First-principles data

1. Ca2CoWO6 (R3): r²SCAN+U average partial charge on calcium by Bader partitioning 1.62 e, average partial charge on cobalt by Bader partitioning 1.44 e, average partial charge on tungsten by Bader partitioning 3.17 e, average partial charge on oxygen by Bader partitioning -1.31 e
2. Ti3Fe2Ga3 (P-62m): DFT (r2SCAN) average partial charge on titanium by Bader partitioning 1.24 e, average partial charge on iron by Bader partitioning -1.02 e, average partial charge on gallium by Bader partitioning -0.56 e
3. RbAuSe3 (C2/c): r²SCAN+rVV10 average partial charge on rubidium by Bader partitioning 0.83 e, average partial charge on gold by Bader partitioning -0.06 e, average partial charge on selenium by Bader partitioning -0.25 e
4. calcium ferrite (Pmmn): r²SCAN+U average partial charge on calcium by Bader partitioning 1.61 e, average partial charge on iron by Bader partitioning 1.88 e, average partial charge on oxygen by Bader partitioning -1.34 e